Computed values

When rhombohedral Y2ScNi9 (R-3m) is calculated with r2SCAN, the average Y Bader charge is 1.52 e, the average Sc Bader charge is 1.64 e and the average Ni Bader charge is -0.52 e.
We ran r2SCAN on orthorhombic TaFeB3 (Cmcm) and found that its mean Ta Bader volume is 10.8 Å^3, its mean Fe Bader volume is 9.4 Å^3 and its mean B Bader volume is 7.8 Å^3.
When tetragonal ScAg2 (I4/mmm) is calculated with r2SCAN, the real part of the dielectric function at 633 nm is 3.8 and the absorptive part ε2 of the complex permittivity for 633 nm light is 19.
When monoclinic Na2Li2PaS4 (C2/m) is calculated with r2SCAN, the Pa-projected spin moment magnitude from a calculation with spin-orbit coupling is 0.84 Bohr magnetons.
When tetragonal CsK2Au3 (P4/mmm) is calculated with r2SCAN, the average Cs Bader charge is 0.75 e, the average K Bader charge is 0.79 e and the average Au Bader charge is -0.77 e.
When MgZnBi (C2/m) is calculated with r2SCAN+rVV10, the real part of the dielectric function at 633 nm is 12 and the absorptive part ε2 of the complex permittivity for 633 nm light is 25.
When Ti2CoIr9 (P4/mmm) is calculated with r2SCAN, the volume per atom is 14.1 Å³/atom.
We ran r2SCAN+rVV10 on orthorhombic SrLaAuTeSe2 (Cmcm) and found that its electron mass parallel to the a-axis is 0.52 m_0, its electron effective mass along [010] is 1.1 m_0 and its effective electron mass in the c direction is 1.3 m_0.
We ran r2SCAN on orthorhombic Y6Ir5Ag (Immm) and found that its nearest-neighbour Y–Ir distance is 2.95 angstrom and its nearest-neighbour Y–Ag distance is 3.01 angstrom.
We ran r2SCAN+rVV10 on orthorhombic SrCuScTeSe2 (Cmcm) (remark: elastically unstable) and found that its elastic constant C11 is 123 GPa, its elastic constant C12 is 34.4 GPa, its elastic constant C13 is 17.7 GPa, its elastic constant C22 is 72.0 GPa, its elastic constant C23 is 22.7 GPa and its elastic constant C33 is 95.9 GPa.
When tetragonal HfCuSiP (P4/nmm) is calculated with r2SCAN, the density of states at the Fermi energy is 0.14 per eV per atom.
We ran r2SCAN on Ca2Ga5Al3 (P-4m2) and found that its mean interband ε″ (800–2500 nm) is 21.